Q: What does RPBE give for the Ag-doped Σ5 (001) twist grain boundary of fcc Cu (1.56 solute atoms per nm²) (remark: the same calculation in r2SCAN missed its lab check)?
A: The E_seg at the most stable site (reference: most stable site in bulk Cu, negative = bound) is -0.44 eV.

Q: What does HSE06 on r²SCAN geometries give for an O atom (bonded to 2 In, 1 Ga and 1 Zn; to 1 In, 1 Ga and 1 Zn without the defect; 3.36 Å from the defect) at interstitial H (charge -1; as a hydroxyl; nearest metals Zn at 2.6 Å, In at 2.6 Å, In at 2.7 Å, Ga at 3.0 Å and In at 3.4 Å) in amorphous InGaZnO4 quenched at 270 K/ps (remark: such values missed their lab check; a learned potential made the glass; metals trap two of the electrons, and in HSE06 such forms are almost never as stable as charge +1)?
A: The NQCC C_Q for ¹⁷O is 1.21 MHz.

Task: estimate the a collision-limit estimate on r²SCAN-D4//PBE0-D3(BJ) result for the gas-phase reaction WO3 → WO2 + O (remark: not checked against measurements).
Answer: log₁₀ of the upper-bound high-pressure-limit rate coefficient in s⁻¹ at 200 °C -49.9, log₁₀ of the upper-bound high-pressure-limit rate coefficient in s⁻¹ at 300 °C -38.1 and log₁₀ of the upper-bound high-pressure-limit rate coefficient in s⁻¹ at 400 °C -29.9

Task: estimate the optB88-vdW//rev-vdW-DF2 result for the reaction AlH(CH3)2Cl* + TaCl4* → Ta(CH3)Cl4* + AlH(CH3)Cl* on Al-terminated Al3Ta(110) (remark: this method puts whole depositions too far uphill; the program warned about an electronic state).
Answer: ΔE of reaction with adsorbates at infinite separation 0.59 eV

Task: estimate the scalar-relativistic PBE0 result for an isolated pair of neutral P and Ge atoms (lowest electronic state found, head-on collision, by centre-of-mass energy) (remark: not checked against measurements).
Answer: distance of closest approach at 1000 eV 0.4913 Å and distance of closest approach at 3000 eV 0.3252 Å

Q: What does DD-PBE0 on HSE06 geometries give for As on Si's site in β-Si3N4 (P63/m) (charge -2, spin 1/2, about C1 symmetry, nucleus: Si with 4 N at 1.70 to 1.76 Å, 2.91 Å from the atom with the most spin) (remark: this charge is never the stable one; the isotropic part lacks core polarization)?
A: The ²⁹Si Fermi contact term is -18.0 MHz and the anisotropic ²⁹Si hyperfine constant b (A∥ = a + 2b) is -1.19 MHz.

Task: estimate the HSE06 + Boltzmann transport with a constant relaxation time result for GeP3 (germanium triphosphide) (R-3m) (r2SCAN structure) (remark: the same calculation in r2SCAN missed its lab check on Hall coefficients for a constant mean free path).
Answer: ordinary RH (B ∥ a, B → 0, 295 K) -5.58 ×10⁻¹⁰ m³/C, ordinary weak-field Hall coefficient at 295 K with the field along the c axis (negative for electron-like carriers) -4.82 ×10⁻¹⁰ m³/C and ordinary ⟨RH⟩ (295 K, B → 0, orientation average) -5.32 ×10⁻¹⁰ m³/C

Q: What does HSE06 on r²SCAN+rVV10 geometries give for zinc blende Al0.67Sc0.33N with Lu on 12.5% of the cation sites (stress-free, one quasi-random Al26Sc16Lu6N48 cell) (remark: not checked against measurements)?
A: The ΔE_VBM with respect to the wurtzite phase (aligned at anion sites) is -0.17 eV and the conduction band minimum relative to that of the wurtzite phase, anion-aligned is -0.73 eV.

Task: estimate the a collision-limit estimate on CCSD(T)//PBE0-D3(BJ) result for the gas-phase reaction AuCl(CNMe) → AuCl + CNMe (CNMe: methyl isocyanide) (remark: not checked against measurements).
Answer: log₁₀ of the upper-bound high-pressure-limit rate coefficient in s⁻¹ at 200 °C -10.9, log₁₀ of the upper-bound high-pressure-limit rate coefficient in s⁻¹ at 300 °C -5.9 and log₁₀ of the upper-bound high-pressure-limit rate coefficient in s⁻¹ at 400 °C -2.3

Q: What does HSE06 ΔSCF give for a C atom (bonded to 1 C at 1.65 Å and 3 Si at 1.89 to 1.94 Å; 1.1 Å from the defect's centre; 1.3 Å into the 4H-SiC from the interface at the Si face (0001) of 4H-SiC) at a regular C-C bond with added H (charge +1; 0.2 Å into the 4H-SiC from the interface at the Si face (0001) of 4H-SiC) in a stack of model 4 of a 4H-SiC slab with SiO2-covered polar surfaces (remark: atoms' shifts narrowly missed their lab check; one small model of the interface; the passivant doesn't stay bonded at the defect)?
A: The change in the same atom's C 1s binding energy on introducing the defect is 0.65 eV.

Q: What does transition-state theory on r²SCAN+rVV10 give for one H2 molecule in amorphous HfO2 (remark: not checked against measurements; a learned potential made the glass; for the intact gas, which may also react with the glass; uncertain by an order of magnitude or more; a real film may be far more permeable; in some cells the gas reacts beyond the saddle, or a lower path may be missing)?
A: The median log10 gas permeability over 5 cells (mol·m⁻¹·s⁻¹·Pa⁻¹, dilute limit, 25 °C) is -49.3, the median log10 gas permeability over 5 cells (mol·m⁻¹·s⁻¹·Pa⁻¹, dilute limit, 200 °C) is -36.2 and the median log10 gas permeability over 5 cells (mol·m⁻¹·s⁻¹·Pa⁻¹, dilute limit, 400 °C) is -29.6.

Task: estimate the binary-encounter-Bethe (BEB) theory on Hartree-Fock orbitals with an ωB97M-V threshold result for gaseous Zr(SiMe3)Cl3 (name: trichloro(trimethylsilyl)zirconium) (remark: not checked against measurements; Hartree-Fock's electronic state may differ from DFT's).
Answer: total electron-impact ionization cross section at the peak 24.7 Å² and electron energy at the ionization cross section maximum 71 eV